DFT results

* cubic silver (space group Fm-3m), exchange of a solute In atom with a neighboring Ag vacancy, migration path of 2.9 Å, initial-to-final site vector (0, 0.5, 0.5) in crystal coordinates: r²SCAN (remark: not checked against measurements) energy barrier 0.42 eV
* hexagonal ruthenium (space group P6_3/mmc), exchange of a solute Sn atom with a neighboring Ru vacancy, migration path of 2.64 Å, initial-to-final site vector (0.33, 0.67, 0.5) in crystal coordinates: RPBE (remark: not checked against measurements) energy barrier 0.76 eV
* orthorhombic platinum silicide (space group Pnma), vacancy-mediated Si self-diffusion jump, migration path of 3.61 Å, initial-to-final site vector (0, -1, 0) in crystal coordinates: r²SCAN (remark: not checked against measurements; the crystal distorts easily, so it may depend on the cell) energy barrier 1.31 eV
* cubic gold (space group Fm-3m), exchange of a solute Mg atom with a neighboring Au vacancy, migration path of 2.92 Å, initial-to-final site vector (0, 0.5, 0.5) in crystal coordinates: r²SCAN (remark: not checked against measurements) energy barrier 0.43 eV